Calculated properties

At the DFT (r2SCAN) level, Na2Ta2O5F2 (Cm) shows a mass density of 6.06 g/cm3, an E_hull (compound itself excluded from the hull) of 33 meV per atom and a cohesive energy E_c of 6.14 eV/atom. Measurements on Na2Ta2O5F2 (β, C2/m) find a density of 6.02 g/cm³ (direct density measurement).

At the DFT (r2SCAN) level, Rb₃Ga₄Al₅ (I-4m2, tetragonal) shows a mass density of 3.55 g/cm3 and a cohesive energy E_c of 2.72 eV/atom.

According to DFT (r2SCAN), La₅DyAl₂ (P2₁/m, monoclinic) has a mass density of 6.22 g/cm3, an E_hull (compound itself excluded from the hull) of 12 meV per atom and an electronic DOS g(E_F) of 0.83 per eV per atom.

According to DFT (r2SCAN), BaMgCdAs2 (P3m1) has a mass density of 5.15 g/cm3, an E_hull (compound itself excluded from the hull) of -6 meV per atom and a cohesive energy E_c of 3.10 eV/atom.

At the DFT (r2SCAN) level, Li2CaC (Pmmn) shows a mass density of 1.96 g/cm3, a cohesive energy E_c of 2.96 eV/atom and an electronic DOS g(E_F) of 0.071 per eV per atom.

According to r²SCAN+rVV10, beta-tin-type InSb (I-4m2) has a mass density of 7.25 g/cm3, an E_hull (compound itself excluded from the hull) of 155 meV per atom, a cohesive energy E_c of 2.77 eV/atom and an electronic DOS g(E_F) of 0.38 per eV per atom. In experiments on InSb (F-43m), the density is 5.78 g/cm³ (300 K) and the cohesive energy is 2.78 eV per atom (enthalpy of atomisation).

At the DFT (r2SCAN) level, YSe (yttrium monoselenide) (P-6m2, hexagonal) shows a mass density of 5.67 g/cm3, a cohesive energy E_c of 5.29 eV/atom and an electronic DOS g(E_F) of 0.249 per eV per atom.

At the r²SCAN+rVV10 level, HgGa₂Se₂ (P-6m2, hexagonal) shows a mass density of 6.29 g/cm3, an E_hull (compound itself excluded from the hull) of 43 meV per atom and a cohesive energy E_c of 2.94 eV/atom.

According to r²SCAN+rVV10, AgSn₅Sb₃P (R3m, rhombohedral) has a mass density of 6.95 g/cm3, an E_hull (compound itself excluded from the hull) of 70 meV per atom, a cohesive energy E_c of 3.17 eV/atom and an electronic DOS g(E_F) of 0.26 per eV per atom.

According to DFT (r2SCAN), CaTh(AsO₄)₂ (I-4m2, tetragonal) has a mass density of 5.45 g/cm3, an E_hull (compound itself excluded from the hull) of -48 meV per atom and a cohesive energy E_c of 5.59 eV/atom. In the lab, Ca0.5Th0.5AsO4 (alloy, zircon, I41/amd) shows a density of 5.489 g/cm³ (X-ray density from lattice constants).

According to DFT (r2SCAN), LiSH (lithium hydrosulfide) (Ama2, orthorhombic) has a mass density of 1.41 g/cm3, an E_hull (compound itself excluded from the hull) of -29 meV per atom and a cohesive energy E_c of 3.16 eV/atom. In experiments on LiSH (P42/mmc), the density is 1.38 g/cm³.

According to r²SCAN+rVV10, SrHgO₂ (R-3m, rhombohedral) has a mass density of 6.69 g/cm3, an E_hull (compound itself excluded from the hull) of -131 meV per atom and a cohesive energy E_c of 3.97 eV/atom.

According to DFT (r2SCAN), Ba(BH₄)₂ (Fm-3m, cubic) has a mass density of 2.66 g/cm3, an E_hull (compound itself excluded from the hull) of 15 meV per atom and a cohesive energy E_c of 3.46 eV/atom.

According to optB86b-vdW, Al₃PS₃ (Pm, monoclinic) has a mass density of 2.32 g/cm3 and an E_hull (compound itself excluded from the hull) of 43 meV per atom.

According to r²SCAN+rVV10, Co₂ZnB₂ (Cmmm, orthorhombic) has a mass density of 7.62 g/cm3, a cohesive energy E_c of 5.01 eV/atom and an electronic DOS g(E_F) of 0.381 per eV per atom.

At the r²SCAN+rVV10 level, Ba2Cu2ZrS5 (C2/m) shows a mass density of 4.95 g/cm3, an E_hull (compound itself excluded from the hull) of -46 meV per atom and a cohesive energy E_c of 5.11 eV/atom.